Computed values

| Crystal | Space group | System | Functional | Remark | Result |
|---|---|---|---|---|---|
| 6H-SiC | P63mc | - | r2SCAN | doubtful: it includes the strain energy of another functional's geometry | relative total energy (R3m phase taken as zero) -0.10 meV per atom |
| Ge$_{2}$Au$_{2}$Te$_{5}$ | P3m1 | P3m1-ordered, unlike-pair fraction 14% | PET-MAD-S 1.6 (machine-learned potential) | - | frequency of the highest optical mode at Γ in the computed cell 200.2 cm-1; relative energy taking the P$\bar{3}$m1 atomic ordering with 29% unlike-species pairs as zero -22.09 meV per atom |
| Mg4CdS5 | R3m | - | MACE-MPA-0 (machine-learned potential) | without LO-TO splitting | highest-frequency Γ mode without LO–TO splitting 395 cm-1 |
| ordered K$_{0.5}$Li$_{0.5}$TaO$_{3}$ | R3 | under biaxial strain of +1.5% in the (0001) plane, other dimensions fixed | PBEsol | - | mean nearest-neighbour (NN) spacing 2.023 Å; shortest bond length from O to its first coordination sphere 1.912 Å |